Simulation summary

Compound; Method; Hole barrier from the film into the substrate [eV]; Electron barrier from the substrate into the film [eV]
R-3 In6WO12(0001) on Cmce KO(111); r2SCAN+rVV10 with HSE06 band edges; -2.96; -3.48